[PBEsol] wurtzite Al0.75Sc0.25N with Hf on 6.25% of the cation sites and compensating vacancies on 2.08% of the cation sites, (0001) film at +2% biaxial strain, one quasi-random Al32Sc12Hf3N48 cell, single domain (remark: the same calculation in r2SCAN+rVV10 missed its lab check; functionals disagree widely): piezoelectric strain coefficient d33,f of a clamped thin film, normal to the film plane = 33.05 pm/V
[r2SCAN+rVV10] Zr-substituted wurtzite Al0.75Sc0.25N (cation-site fraction 6.25%) with compensating cation vacancies (cation-site fraction 2.08%), (0001) film, +1% epitaxial strain, one Al32Sc12Zr3N48 SQS supercell, single-domain state (remark: this method missed its lab check): piezoelectric strain coefficient d33,f of a clamped thin film, normal to the film plane = 14.57 pm/V
[r2SCAN+rVV10] polar orthorhombic HfO2 (space group 29) with cation-site In at 6.25% and compensating O vacancies on 1.56% of the O sublattice, (001)-oriented film, ε = -2% (biaxial), one Hf30In2O63 special quasirandom structure, monodomain, x1 along the long cell axis, x3 along P referenced to fluorite (remark: not checked against measurements): piezoelectric strain coefficient d33,f of a clamped thin film, normal to the film plane = -1.50 pm/V
[r2SCAN] polar orthorhombic (Pca21) ZrO2 with Be on 3.12% of the cation sites and compensating vacancies on 1.56% of the O sites, (111) film at +2% biaxial strain, one quasi-random Zr31BeO63 cell, single domain, axis 1 the long one and 3 along the polarization as counted from fluorite (remark: not checked against measurements; the polar phase is strongly distorted): piezoelectric strain coefficient d33,f of a clamped thin film, normal to the film plane = 1.80 pm/V
[PBEsol] wurtzite AlN doped with 8.33% Lu on the cation sites, (0001) film, -2% epitaxial strain, one Al44Lu4N48 SQS supercell, single-domain state (remark: the same calculation in r2SCAN+rVV10 missed its lab check): piezoelectric strain coefficient d33,f of a clamped thin film, normal to the film plane = 3.75 pm/V
[r2SCAN] polar orthorhombic ZrO2 (space group 29) with cation-site Sr at 6.25% and compensating O vacancies on 3.12% of the O sublattice, (001)-oriented film, ε = +2% (biaxial), one Zr30Sr2O62 special quasirandom structure, monodomain, x1 along the long cell axis, x3 along P referenced to fluorite (remark: not checked against measurements): piezoelectric strain coefficient d33,f of a clamped thin film, normal to the film plane = -6.60 pm/V
[PBEsol] magnesium- and titanium-codoped wurtzite AlN, with 8.33% and 8.33% of cation sites occupied, respectively, (0001) film, +3% epitaxial strain, one Al40Mg4Ti4N48 SQS supercell, single-domain state (remark: the same calculation in r2SCAN+rVV10 missed its lab check): piezoelectric strain coefficient d33,f of a clamped thin film, normal to the film plane = 15.10 pm/V
[r2SCAN] wurtzite AlN doped with 25% Sc on the cation sites, (0001) film, +2% epitaxial strain, one Al36Sc12N48 SQS supercell, single-domain state (remark: not checked against measurements): piezoelectric strain coefficient d33,f of a clamped thin film, normal to the film plane = 13.79 pm/V
[r2SCAN] wurtzite GaN with B on 4.17% of the cation sites, (0001) film at +1% biaxial strain, one quasi-random Ga46B2N48 cell, single domain (remark: the same calculation in r2SCAN+rVV10 missed its lab check): piezoelectric strain coefficient d33,f of a clamped thin film, normal to the film plane = 2.05 pm/V
[r2SCAN] substoichiometric polar Pca2_1 ZrO2 with uncompensated oxygen vacancies occupying 1.56% of the O sublattice, (111) film, biaxial misfit strain +2%, Zr32O63 computational cell, one domain, axis 1 longest, P defined relative to fluorite and pointing along axis 3 (remark: not checked against measurements): piezoelectric strain coefficient d33,f of a clamped thin film, normal to the film plane = -0.91 pm/V
[PBEsol] wurtzite GaN with Sc on 58.3% of the cation sites, stress-free, one quasi-random Sc28Ga20N48 cell, single domain (remark: the same calculation in r2SCAN+rVV10 missed its lab check): d33,f with in-plane substrate clamping, along c = 39.93 pm/V
[PBEsol] wurtzite AlN doped with 8.33% Y on the cation sites, (0001) film, -3% epitaxial strain, one Al44Y4N48 SQS supercell, single-domain state (remark: the same calculation in r2SCAN+rVV10 missed its lab check): piezoelectric strain coefficient d33,f of a clamped thin film, normal to the film plane = 3.18 pm/V
[r2SCAN] polar orthorhombic Hf0.5Zr0.5O2 (space group 29) with cation-site Sc at 6.25% and compensating O vacancies on 1.56% of the O sublattice, (111)-oriented film, ε = -1% (biaxial), one Hf15Zr15Sc2O63 special quasirandom structure, monodomain, x1 along the long cell axis, x3 along P referenced to fluorite (remark: not checked against measurements): piezoelectric strain coefficient d33,f of a clamped thin film, normal to the film plane = -2.19 pm/V
[PBEsol] wurtzite AlN with Mg on 16.7% of the cation sites and Ti on 16.7% of the cation sites, (0001) film at -1% biaxial strain, one quasi-random Al32Mg8Ti8N48 cell, single domain (remark: the same calculation in r2SCAN+rVV10 missed its lab check): piezoelectric strain coefficient d33,f of a clamped thin film, normal to the film plane = 6.31 pm/V
[PBEsol] wurtzite Al0.75Sc0.25N with Y on 16.7% of the cation sites, (0001) film at +1% biaxial strain, one quasi-random Al28Sc12Y8N48 cell, single domain (remark: the same calculation in r2SCAN+rVV10 missed its lab check): piezoelectric strain coefficient d33,f of a clamped thin film, normal to the film plane = 19.36 pm/V
[r2SCAN] wurtzite GaN doped with 8.33% Y on the cation sites, (0001) film, 0% epitaxial strain, one Ga44Y4N48 SQS supercell, single-domain state (remark: the same calculation in r2SCAN+rVV10 missed its lab check): piezoelectric strain coefficient d33,f of a clamped thin film, normal to the film plane = 3.23 pm/V